Simulation summary

Crystal & Space group & Method & Remark & Result \\
\hline
Ba$_{16}$TiOsW$_6$O$_{40}$ & Cm, #8 & hybrid DFT (HSE06) & - & calculated electronic band gap E$_g$ with SOC included 1.74 eV \\
AgAu$_2$Sc$_6$Ga$_3$O$_{15}$ & P$\bar{6}$m2, #187 & hybrid DFT (HSE06) & - & calculated electronic band gap E$_g$ with SOC included 2.50 eV \\
Ca$_{15}$Sn$_{16}$RuO$_{48}$ & R3, #146 & B3LYP & - & calculated electronic band gap E$_g$ with SOC included 2.11 eV; density ρ 5.09 g/cc; energy above the lowest-energy combination of other phases 27 meV/atom \\
La4Zn3W3O18 & C2 & hybrid DFT (HSE06) & - & calculated electronic band gap E$_g$ with SOC included 4.25 eV; density ρ 7.17 g/cc; energy above the lowest-energy combination of other phases 54 meV/atom \\
Pb$_{12}$HgZr$_{11}$O$_{36}$ & P1, #1 & hybrid DFT (HSE06) & - & calculated electronic band gap E$_g$ with SOC included 1.50 eV; density ρ 8.10 g/cc; energy above the lowest-energy combination of other phases 101 meV/atom \\
PbGe$_7$Si$_8$S$_{32}$ & P$\bar{4}$, #81 & r2SCANh & - & calculated electronic band gap E$_g$ with SOC included 2.52 eV; density ρ 2.89 g/cc; energy above the lowest-energy combination of other phases 41 meV/atom \\
Li$_6$TaSb$_{17}$O$_{48}$ & C2/m, #12 & hybrid DFT (HSE06) & - & calculated electronic band gap E$_g$ with SOC included 2.59 eV; density ρ 6.34 g/cc; energy above the lowest-energy combination of other phases 34 meV/atom \\
K7SmIrTa7O24 & P1 & r2SCANh & 4f levels left out & calculated electronic band gap E$_g$ with SOC included 1.66 eV \\
Cu$_{16}$Mg$_7$PtSi$_8$Se$_{24}$S$_8$ & Cm, #8 & r2SCANh & - & calculated electronic band gap E$_g$ with SOC included 0.85 eV; density ρ 4.66 g/cc; energy above the lowest-energy combination of other phases 31 meV/atom \\
Zn$_7$Be$_{24}$GeTe$_{32}$ & P$\bar{4}$2m, #111 & r2SCANh & - & calculated electronic band gap E$_g$ with SOC included 1.76 eV; density ρ 5.18 g/cc; energy above the lowest-energy combination of other phases 34 meV/atom \\
Ag$_5$Hg$_2$In$_5$(SO$_4$)$_{12}$ & P2/m, #10 & hybrid DFT (HSE06) & - & calculated electronic band gap E$_g$ with SOC included 3.15 eV; density ρ 4.34 g/cc; energy above the lowest-energy combination of other phases 7 meV/atom \\
gallium(III) arsenate & I$\bar{4}$, #82 & hybrid DFT (HSE06) & - & calculated electronic band gap E$_g$ with SOC included 5.72 eV; energy above the lowest-energy combination of other phases -88 meV/atom \\
TlIn$_{18}$Sb$_5$S$_{36}$ & Pm, #6 & HSEsol & - & calculated electronic band gap E$_g$ with SOC included 1.92 eV; density ρ 4.86 g/cc; energy above the lowest-energy combination of other phases 48 meV/atom \\
Lu$_{17}$Al$_{15}$O$_{48}$ & P$\bar{1}$, #2 & hybrid DFT (HSE06) & - & calculated electronic band gap E$_g$ with SOC included 7.35 eV \\
ordered In$_{0.2}$Ga$_{0.7}$Al$_{0.1}$As & P1, #1 & hybrid DFT (HSE06) & - & calculated electronic band gap E$_g$ with SOC included 1.22 eV \\
Cs$_{12}$Mg$_{11}$OsCl$_{36}$ & P$\bar{3}$1m, #162 & hybrid DFT (HSE06) & - & calculated electronic band gap E$_g$ with SOC included 3.57 eV \\
Sr$_{11}$Pb$_4$Ti$_{10}$O$_{35}$ & P1, #1 & hybrid DFT (HSE06) & - & calculated electronic band gap E$_g$ with SOC included 2.85 eV \\
MnV$_4$O$_8$(AsO$_4$)$_3$ & P$\bar{4}$, #81 & hybrid DFT (HSE06) & - & calculated electronic band gap E$_g$ with SOC included 2.72 eV \\
TlBi$_8$Ga$_{14}$IrO$_{36}$ & P2, #3 & r2SCANh & - & calculated electronic band gap E$_g$ with SOC included 1.89 eV; density ρ 7.55 g/cc; energy above the lowest-energy combination of other phases 27 meV/atom \\
La$_{12}$AuNb$_3$O$_{28}$ & Pm, #6 & hybrid DFT (HSE06) & - & calculated electronic band gap E$_g$ with SOC included 2.80 eV; density ρ 6.52 g/cc; energy above the lowest-energy combination of other phases 33 meV/atom \\
Ba24AgN8F23 & P1 & r2SCANh & - & calculated electronic band gap E$_g$ with SOC included 1.87 eV; density ρ 5.10 g/cc; energy above the lowest-energy combination of other phases 64 meV/atom \\
K$_8$Zn$_{11}$GeS$_{16}$ & C2, #5 & hybrid DFT (HSE06) & - & calculated electronic band gap E$_g$ with SOC included 2.93 eV \\
TlBa$_6$Lu$_2$Ta$_3$O$_{18}$ & I4/m, #87 & HSEsol & - & calculated electronic band gap E$_g$ with SOC included 4.40 eV; density ρ 8.50 g/cc; energy above the lowest-energy combination of other phases -1 meV/atom \\
Au$_5$Al$_6$O$_{12}$ & Amm2, #38 & DFT (r2SCAN) & - & calculated electronic band gap E$_g$ with SOC included 0.11 eV \\